Crystal, Case, Theory, Remark, Result
clean TiN(100), "bis(acetylacetonato)dicarbonylruthenium adsorbed on a full inhibitor layer of bis(dimethylamino)dimethylsilane (bound by SiMe2(NMe2)2 → SiC4H12N* + C2H6N*; 1.1 per nm²), in-plane cell area 1.78 nm², pressure of the gas 10 Pa", transition-state theory on optB88-vdW//r2SCAN+rVV10, not checked against measurements; with estimated vibrations, "log10 θeq of the intact molecule at 250 °C, neglecting reactions -5.1"
amorphous HfO2 with 6.7 OH per nm², "reaction O-H* + Hf(NMe2)4 → O-Hf(NMe2)3* + HNMe2 (Hf(NMe2)4 = tetrakis(dimethylamido)hafnium) at a full inhibitor layer of imidazole (bound by imidazole + OH* → C3H3N2* + H2O; 3.3 per nm²), less one molecule per cell,, 1.19 nm² cell", r2SCAN+rVV10, "not checked against measurements; from a constrained structure, not a true saddle; one patch of a glass that a learned potential made", "ETS relative to the separated reactants -1.22 eV; energy barrier with respect to the adsorbed state 0.05 eV; change in transition-state energy on inhibition, inhibited minus uninhibited, most favourable site on each surface 0.84 eV"